Crystal & Space group & Method & Total magnetic moment per atom [μB/atom] \\
\hline
Cu2FeI4 & I-42m & r²SCAN & 0.00 \\